Calculated properties

crystal	symmetry	system	functional	remark	result
a free-standing (010) film of 8 cation layers cut from polar orthorhombic (Pca21) ZrO2	-	polar axis c, with 2 H2O taken up on each face per 27 Å² cell	r2SCAN+rVV10	not checked against measurements; sensitive to the arrangement of H; the k-mesh can miss a band edge	VBM depth below the mean vacuum level of the two faces 7.20 eV; χ (mean of both faces) 2.76 eV; computed electronic band gap (counting any surface states) 4.4 eV
zinc-blende InAs	F-43m	Ge on In's site, charge +1	DFT-r2SCAN	-	nearest-neighbor Ge–As distance (4 As atoms) 2.49 Å
interstitial H in amorphous In-Ga-Zn oxide (In:Ga:Zn = 1:3:2)	-	charge +1, as a hydroxyl whose O is bonded to Zn at 2.04 Å, In at 2.13 Å, Zn at 2.36 Å, with the next O 2.23 Å from H	DFT-r2SCAN	a learned potential made the glass; this method's wavenumbers just missed their lab check	O-H stretching vibration wavenumber without anharmonic correction 3644 cm⁻¹; bond length d(O-H) 0.971 Å; Bader charge on H 0.58 e
OH-terminated amorphous HfO2 (6.7 OH nm⁻²)	-	reaction C4H10O3P* + H* → C4H10 + HO3P* at a full inhibitor layer of butylphosphonic acid (bound by BuPO3H2 + OH* → PC4H10O3* + H2O; 3.3 per nm²), surface cell area 1.19 nm²	transition-state theory on ωB97M-V//r2SCAN+rVV10	r2SCAN+rVV10 missed its lab check on layers' densities and losses; one patch of a glass that a learned potential made; other bonds change too; with estimated vibrations	log10 of the forward reaction rate constant in s⁻¹, T = 250 °C -23.3
OH⁻-induced In–O cleavage of the anionic indium silicate cluster model [In(OH)3-OSi(OH)3]⁻ in water	-	3 additional explicit water molecules, 1 M etchant, hydrolysis	ωB97M-V/SMD//B3LYP-D4	this method missed its lab check; continuum solvation is poor at so high a charge; includes the metal's uptake of water; the metal may hold too few waters; forms with a further bridge, which can be much lower, were left out	ΔG of the reactant complex vs. separated reactants (25 °C) -12.5 kJ mol⁻¹; free energy change from the separate reactants to the In-O bond-breaking transition state at 25 °C 21.4 kJ mol⁻¹; Gibbs energy ΔG of the post-reactive complex relative to the reactants at infinite separation (25 °C) 11.2 kJ mol⁻¹
Be + Re system (two neutral atoms in free space)	-	lowest electronic state found, relative to the separated-atom limit	scalar-relativistic Hartree-Fock	not checked against measurements; lacks spin-orbit coupling, which matters here	interaction potential at an internuclear distance of 1.3 Å 11.79 eV; interaction potential at an internuclear distance of 1.4 Å 8.263 eV; interaction potential at an internuclear distance of 1.5 Å 5.877 eV; interaction potential at an internuclear distance of 1.6 Å 4.218 eV; interaction potential at an internuclear distance of 1.8 Å 2.281 eV; interaction potential at an internuclear distance of 2 Å 1.105 eV
amorphous InGaZnO4	-	Zn atom (bonded to 4 O at 1.90 to 2.02 Å), defect-free, quenched sample 6	HSE06 on r2SCAN geometries	such values missed their lab check; a learned potential made the glass	⁶⁷Zn NMR quadrupolar coupling parameter C_Q 25.5 MHz
cyclo-CCCH2CH2CH(O)CH adsorbed on W(110)	-	-	rev-vdW-DF2	-	shortest O–W bond length between adsorbate and surface 2.12 Å; shortest C–W bond length between adsorbate and surface 2.12 Å; r(O–C) within the adsorbate 1.47 Å; max. C-C bond length (adsorbate) 1.56 Å